Computed values

ordered Ge0.75Si0.25O2 in #12
functional: r²SCAN
electron effective mass: 0.31 m_e

HfVS4 in P-6m2, -0.8% biaxial strain in the (0001) plane
functional: PBE+D3(BJ)
density of states within about 0.2 eV of the Fermi level: 0.294 states/eV per atom
spin polarisation near the Fermi level: -51.02 %
largest spin moment on one atom: 0.808 μB
energy relative to the unstrained cell: 1.684 meV/atom
mean in-plane stress, positive in tension: -1.718 GPa

ordered Ge0.25Sn0.75 in #115
functional: GGA-PBE
remark: doubtful
density of states within about 0.2 eV of the Fermi level: 0.095 states/eV per atom

Ag3AuCu2Sn2 in #38, -2.25% equibiaxial strain in (001), other strain components zero
functional: GGA-PBEsol
density of states within about 0.2 eV of the Fermi level: 0.255 states/eV per atom
mean in-plane stress, positive in tension: -6.075 GPa